DFT results

| compound | symmetry | functional | volume [Å³ per atom] |
|---|---|---|---|
| triclinic Hg₁₀Zn₆MoO₁₅(BO₃) | No. 1 | r2SCAN meta-GGA | 16 |
| monoclinic CaSn₃F₁₂ | No. 4 | r2SCAN meta-GGA | 17 |